Calculated properties

Within HSE06, Al4Au2Sc3 (space group C2/m, monoclinic) is found to have a DOS within ~0.4 eV of EF of 0.434 states/eV per atom.
Within HISS, C9LaW8 (space group R3m, rhombohedral) (close pair) is found to have a DOS within ~0.4 eV of EF of 0.212 states/eV per atom.
Within LDA, a neutral zinc monovacancy (site 3 of 4) in IrMg3Zn8 (space group P3m1, trigonal) (36-atom cell) is found to have a DOS within ~0.4 eV of EF of 0.258 states/eV per atom.
A neutral palladium monovacancy in GaPdY2 (space group P2_1/m, monoclinic) (32-atom cell) was studied in SCAN+rVV10, where its DOS within ~0.4 eV of EF equals 0.667 states/eV per atom.
Within rev-vdW-DF2, AuMg2Pd9 (space group P4/mmm, tetragonal) is found to have a DOS within ~0.4 eV of EF of 0.862 states/eV per atom.
Within r2SCAN+D3(BJ), an iodine dopant on a tellurium site in Te2Zr3 (space group I4/mmm, tetragonal) (1 in 10) is found to have a DOS within ~0.4 eV of EF of 0.572 states/eV per atom.
Nb3B2 (space group P4/mbm) was studied in rev-vdW-DF2, where its DOS within ~0.4 eV of EF equals 0.317 states/eV per atom.
Within PBEsol, Hf2VC3 (space group P-3m1) is found to have a DOS within ~0.4 eV of EF of 0.338 states/eV per atom.
Within AM05, BaMg2Si2Sr (space group P4mm, tetragonal) is found to have a DOS within ~0.4 eV of EF of 0.173 states/eV per atom.
Within PBEsol, a neutral aluminum monovacancy in Al3Hf2Ru (space group R-3m, rhombohedral) (24-atom cell) is found to have a DOS within ~0.4 eV of EF of 0.829 states/eV per atom.
Co3IrAl4 (space group Pmmm) was studied in optB86b-vdW, where its DOS within ~0.4 eV of EF equals 0.444 states/eV per atom.
A manganese dopant on a tantalum site in HfNb6Ta (space group Amm2, orthorhombic) (16.7% Mn) was studied in r2SCAN, where its DOS within ~0.4 eV of EF equals 1.285 states/eV per atom.
L12 Pd3Ti was studied in PBEsol (remark: doubtful: the average over energy may be far from the value at the Fermi level itself, and can even change the other way), where its DOS within ~0.4 eV of EF equals 0.872 states/eV per atom.
Ga2YZn2 (space group P4/nmm, tetragonal) was studied in vdW-DF2, where its DOS within ~0.4 eV of EF equals 0.268 states/eV per atom.
Within r2SCAN, O8Ti3W (space group C2/m, monoclinic) is found to have a DOS within ~0.4 eV of EF of 0.405 states/eV per atom, a spin polarization near EF of 53.48 % and a largest local spin magnetic moment μ_spin of 0.541 μB.
Within r2SCAN+rVV10, a neutral antimony antisite on the nickel site (site 1 of 3) in Ni6Sb (space group P4/mmm, tetragonal) (28-atom cell) is found to have a DOS within ~0.4 eV of EF of 0.925 states/eV per atom, a spin polarization near EF of -48.27 %, a net μ_spin per cell of 8.571 μB and a largest local spin magnetic moment μ_spin of 0.685 μB.